DFT results

cubic Zr-V-Ru compound Zr$_{3}$VRu$_{4}$ (Im-3m) by DFT-PBEsol → enthalpy of mixing ΔH$_{mix}$ from the Pm-3m end members VRu and ZrRu 80.71 meV atom⁻¹, isotropic Poisson ratio (VRH) 0.328, polycrystalline P-wave velocity 5.776 km/s, transverse wave speed c$_{T}$ in a polycrystalline solid 2.924 km/s, Debye temperature from elastic wave velocities 387.6 K